formula & symmetry & case & theory & remark & result \\
\hline
La2LuScGa4 & P4/mmm & - & PET-OMAD-S (machine-learned potential) & without LO-TO splitting & highest phonon wavenumber at q = 0 (without LO–TO splitting) 192 cm-1 \\
Sc6S2Se2Te5 & C2/m & - & r²SCAN+D3(BJ) & - & volumetric mass density 4.609 g/cc; mean nearest-neighbor separation 2.687 angstrom; lattice parameter a 20.58 angstrom; lattice parameter b 3.964 angstrom; c-axis lattice parameter 10.31 angstrom; conventional unit cell angle β 104.5 ° \\
Al4Ir3Co2 & Pmmm & spin spiral, turn angle 120° & AM05 & - & calculated band gap 0.00 eV \\
monoclinic copper germanium sulfide & - & -2% (100) biaxial strain & PBEsol & - & average volume per atom 17.5 Å³/atom \\
Zr2WAg & P4/mmm & - & MACE-MPA-0 (machine-learned potential) & without LO-TO splitting & highest phonon wavenumber at q = 0 (without LO–TO splitting) 177 cm-1 \\
YbFe2Ge2 & I4/mmm & spins alternating (001) planes & r²SCAN+rVV10 & - & average volume per atom 16.3 Å³/atom \\
Co3Si & P63/mmc & uniaxial ε_[1-100] = +3%, ε⊥ = 0 & HSE06 & - & DOS within ~0.2 eV of EF 0.491 states/eV per atom; strain energy Es 13.01 meV/atom; tension-positive uniaxial stress 13.35 GPa \\
GeSi7 & Cm & +0.8% (010) biaxial strain & Tersoff (force field) & - & strain energy Es 1.555 meV/atom; avg. in-plane stress (+ = tension) 1.521 GPa \\
HfAg3NaTe4 & P-43m & - & HSE06 & - & calculated band gap 2.46 eV \\
Tl2Fe3B2 & Cmmm & - & PBEsol+DMFT & - & calculated band gap 0.00 eV \\
TiTa & P4/nmm & -1.5% (100) biaxial strain & SevenNet-l3i5 (machine-learned potential) & - & average volume per atom 17.6 Å³/atom \\
sodium trichloride & R-3m & - & MS1 & - & conduction-band effective mass 0.76 m_0 \\
MoTi2Zr & P4/mmm & - & PET-MAD-S 1.6 (machine-learned potential) & - & average volume per atom 18.3 Å³/atom \\
Ru3CaBa2O9 & R-3m & - & r2SCAN & - & DOS within ~0.4 eV of EF 0.584 states/eV per atom \\
AgMoCa2O6 & C2/m & - & optB88-vdW & - & calculated band gap 0.00 eV \\
La2AgAuGa4 & Amm2 & - & LDA & doubtful: it includes the strain energy of another functional's geometry & enthalpy of formation -0.61 eV per atom \\